Ni2CoSb (space group P4/mmm); r²SCAN; reflectance (450 nm): 54 %; reflectance (550 nm): 57 %; reflectance (633 nm): 55 %; reflectance (650 nm): 56 %
La2AgC (space group Cmcm); r²SCAN; electrons per atom (filled shells, La 5d): 2.1; electrons per atom (filled shells, La 4f): 0.2; band centre from the Fermi level (filled shells, La 4f): -1.68 eV; electrons per atom (filled shells, Ag 4d): 9.8; band centre from the Fermi level (filled shells, Ag 4d): -5.03 eV; electrons per atom (filled shells, C 2p): 3.1
CuInHfTe2S (space group Cmcm); r²SCAN; volume: 25.0 Å³/atom
Te3SeO8 (space group P-1); r²SCAN + spin-orbit coupling; valence spin splitting: 0.00 meV; valence spin splitting coefficient α: 0.00 eV Å; conduction spin splitting: 0.00 meV; conduction spin splitting coefficient α: 0.00 eV Å
Pt2SnO6 (space group C2/m); r²SCAN+rVV10; elastic constant (C11): 155 GPa; elastic constant (C12): 74.9 GPa; elastic constant (C13): 105 GPa; elastic constant (C22): 392 GPa; elastic constant (C23): 59.9 GPa; elastic constant (C33): 144 GPa
RuAs3 (space group P-1); r²SCAN; electrons per atom (filled shells, Ru 4d): 7.4; band centre from the valence band top (filled shells, Ru 4d): -2.30 eV; electrons per atom (filled shells, As 4s): 1.6; band centre from the valence band top (filled shells, As 4s): -11.11 eV; electrons per atom (filled shells, As 4p): 3.3; band centre from the valence band top (filled shells, As 4p): -3.67 eV
Mn3Ni3Sn2 (space group R3m); r²SCAN; electrons per atom (filled shells, Sn 5p): 3.4; band centre from the Fermi level (filled shells, Sn 5p): -4.11 eV
Rb2PbCdCl6 (space group Fm-3m); r²SCAN+rVV10 shifted to the HSE06 gap; refractive index at long wavelengths: 1.81; electronic permittivity: 3.28; refractive index at 589 nm: 1.86; Abbe number: 21; onset of direct absorption at 1 per μm: 4.36 eV; computed onset above band gap: 0.90 eV
TiMoZn2 (space group P4/mmm); r²SCAN; interband ε2 (3 eV): 21; interband ε2 (5 eV): 5.5
CoPaO4 (space group P4/nbm); r²SCAN; Neel temperature: 183 K; mean field temperature: 287 K; Curie Weiss temperature: -334 K; magnon bandwidth: 39 meV; fastest magnon speed: 16 km/s; slowest magnon speed: 8.8 km/s
Zr3Ni4Sb2As2 (space group I-42m); r²SCAN; gap slope with pressure: -1.0 meV/GPa; computed gap slope with log volume: 0.13 eV; computed least direct gap slope with log volume: -0.37 eV; hydrostatic bulk modulus: 122 GPa
C14H28N2O6 (space group P-1); r²SCAN+rVV10; formation energy: -0.38 eV/atom